Simulation summary

At the ωB97M-V/SMD//B3LYP-D4 level, the intermediate in the aqueous cleavage of the Si-Si bond of SiHF2-SiH3 (a cluster model of silicon) by acid hydrolysis with H3O⁺ (3 further explicit waters, etchant at 1 mol/L, associative path; at this point: adduct) shows a bond order (Wiberg) of the Si–Si linkage to the departing fragment of 0.92, a q_IAO(central Si) of 1.31 e, an IAO charge on the leaving Si of 0.30 e and a Si–O Wiberg index for the newly created bond of 0.62.
At the ωB97M-V/SMD//B3LYP-D4 level, the second transition state (TS2) of Si–Si bond oxidation by H2SO5 in water, Si(SiH3)2F–SiH3 cluster model of Si (3 further explicit waters, etchant at 1 mol/L, its parts already together, multistep oxidation; at this point: Si-O forms, Si-Si breaks, O-O breaks and H transfer) shows a bond order (Wiberg) of the Si–Si linkage to the departing fragment of 0.77, a q_IAO(central Si) of 0.70 e and an IAO charge on the leaving Si of 0.38 e.
At the ωB97M-V/SMD//B3LYP-D4 level, the first transition state in the aqueous cleavage of the Si-Si bond of Si(OH)3-SiH2SiH3 (a cluster model of silicon) by HF2⁻ (3 further explicit waters, etchant at 1 mol/L, associative path; at this point: Si-F forms) shows a bond order (Wiberg) of the Si–Si linkage to the departing fragment of 0.88, a q_IAO(central Si) of 1.55 e, an IAO charge on the leaving Si of 0.12 e and a Wiberg bond index (WBI) for the incipient Si–F bond of 0.17.
At the ωB97M-V/SMD//B3LYP-D4 level, the sixth intermediate in the aqueous oxidation of the Si-Si bond of SiF3-SiF3 (a cluster model of silicon) by H2O2 (3 further explicit waters, etchant at 1 mol/L, multistep oxidation; at this point: adduct) shows a bond order (Wiberg) of the Si–Si linkage to the departing fragment of 0.71, a q_IAO(central Si) of 1.69 e, an IAO charge on the leaving Si of 1.51 e and a Si–O Wiberg index for the newly created bond of 0.65.
According to ωB97M-V/SMD//B3LYP-D4, the second transition state in the aqueous cleavage of the Si-Si bond of SiH2(NH2)-SiH3 (a cluster model of silicon-rich nitride) by HF (3 further explicit waters, etchant at 1 mol/L, associative path; at this point: Si-O forms) (remark: a structure keeps a stray imaginary mode) has a bond order (Wiberg) of the Si–Si linkage to the departing fragment of 0.89, a q_IAO(central Si) of 0.94 e, an IAO charge on the leaving Si of 0.27 e and a Wiberg bond index (WBI) for the incipient Si–O bond of 0.10.
According to ωB97M-V/SMD//B3LYP-D4, the second transition state in the aqueous cleavage of the Si-Si bond of SiH(SiH3)2-SiH3 (a cluster model of silicon) by OH⁻ (1 further explicit water, etchant at 1 mol/L, associative path; at this point: Si-Si breaks) has a bond order (Wiberg) of the Si–Si linkage to the departing fragment of 0.53, a q_IAO(central Si) of 0.51 e and an IAO charge on the leaving Si of -0.01 e.
At the ωB97M-V/SMD//B3LYP-D4 level, the second transition state in the aqueous cleavage of the Si-Si bond of SiH(SiH3)2-SiH3 (a cluster model of silicon) by HF (4 further explicit waters, etchant at 1 mol/L, associative path; at this point: Si-Si breaks and H transfer) shows a bond order (Wiberg) of the Si–Si linkage to the departing fragment of 0.08, a q_IAO(central Si) of 0.69 e and an IAO charge on the leaving Si of -0.10 e.
According to ωB97M-V/SMD//B3LYP-D4, the first saddle point on the aqueous pathway for Si-Si bond cleavage in SiF3-SiH2F (Si cluster model) by HF (3 further explicit waters, etchant at 1 mol/L, associative path; at this point: Si-F forms, Si-O forms and H transfer) has a bond order (Wiberg) of the Si–Si linkage to the departing fragment of 0.87, a q_IAO(central Si) of 1.61 e and an IAO charge on the leaving Si of 0.82 e.